Ba(BF4)(PF6) (P-62m, hexagonal) by r2SCAN → max. electronic part of the linear EO coefficient r 0.04 pm/V